First-principles data

Compound & Symmetry & Theory & Remark & Formation energy [eV atom⁻¹] \\
\hline
orthorhombic cesium palladium sulfide (Cs₂PdS₂) & Immm & DFT-PBEsol & - & -0.95 \\
orthorhombic ZrRhPdCu intermetallic & Pmmm & PET-OMat-S (machine-learned potential) & - & -0.65 \\
monoclinic sodium oxide (NaO₃) & P2₁ & DFT-HSE06 & doubtful: it relaxed to a cell whose proportions differ from the given one's by over 8% & -0.31 \\
hexagonal YZrNi₄Al₂ intermetallic & P6̄m2 & DFT-PBEsol & - & -0.60 \\